Computed values

Within HSE06@PBE, AlB3N2P2 [Pmm2] is found to have a calculated band gap of 0.60 eV. HfTiN (hafnium titanium nitride) [Cmmm, No. 65] (-3% uniaxial strain along [010]) was studied in r2SCAN+SOC, where its calculated band gap equals 0.00 eV. Within rVV10, InGaS2 [P63mc] is found to have a calculated band gap of 0.56 eV. K₂ClBr [P4/mmm, No. 123] (at 3 GPa) was studied in GW (G0W0@PBE), where its calculated band gap equals 7.60 eV. K₄ClBr₃ [Cmmm, No. 65] was studied in HSE06@PBE, where its calculated band gap equals 5.07 eV. Ge₃C [P3m1, No. 156] (-0.8% uniaxial strain along [11-20]) was studied in DFT (LDA), where its calculated band gap equals 0.00 eV. Within DFT-PBE, Co₃NiSi₈ (cobalt nickel silicide) [Cmmm, No. 65] (at 10 GPa) is found to have a calculated band gap of 0.00 eV. MoSn2 [P6222] was studied in HSE06@PBE (remark: doubtful: the step to a band edge, which was taken from another method's bands, may not hold here), where its calculated band gap equals 0.66 eV. GaAlNP [Pmm2, No. 25] was studied in TPSS, where its calculated band gap equals 0.00 eV. Sr3Mo2O9 [R-3c] (at 6 GPa) was studied in HSE06@PBE, where its calculated band gap equals 4.52 eV. Within PBEsol+U, titania (TiO₂) [Fd3̄m, No. 227] is found to have a calculated band gap of 3.62 eV. In the lab, TiO2 (phase not stated) shows a band gap of 3.22 eV. In2GaP2As [P3m1] was studied in PBE0, where its calculated band gap equals 1.29 eV. Ga8Se5S3 [Pm] was studied in DFT (LDA), where its calculated band gap equals 0.96 eV. Within GW (G0W0@PBE), aluminium niobate (AlNbO₄) [P4̄m2, No. 115] is found to have a calculated band gap of 3.49 eV. Within DFT-HSE06, CuAlF₂Cl₂ [P4mm, No. 99] is found to have a calculated band gap of 2.38 eV. Within DFT-PBEsol, Cu₄MgSi (copper magnesium silicide) [P6̄m2, No. 187] (at 10 GPa) is found to have a calculated band gap of 0.00 eV. MnFePdCo intermetallic [P4mm, No. 99] was studied in WC, where its calculated band gap equals 0.00 eV. TiWNbC2 [R3m] was studied in DFT-r2SCAN, where its calculated band gap equals 0.00 eV. Within r2SCAN+rVV10, Ga₅AlSb₆ (gallium aluminum antimonide) [P3m1, No. 156] is found to have a calculated band gap of 0.45 eV. Within HSE06@PBE, CaCdSn₂O₆ (calcium cadmium tin oxide) [R3, No. 146] is found to have a calculated band gap of 3.19 eV. Within r2SCAN+D4, LaSbN₂I₂ [Pmm2, No. 25] (at 4 GPa) is found to have a calculated band gap of 0.00 eV. Within PBE+D3(BJ), dipotassium triselenide (K₂Se₃) [Cmc2₁, No. 36] is found to have a calculated band gap of 0.60 eV. TaReSe₃Te [P3m1, No. 156] was studied in PBE+D3(BJ), where its calculated band gap equals 0.00 eV. Within DFT-PBEsol, Ti2HfO5 [Cm] (+2.4% biaxial strain in the (001) plane, other dimensions held) is found to have a calculated band gap of 0.00 eV.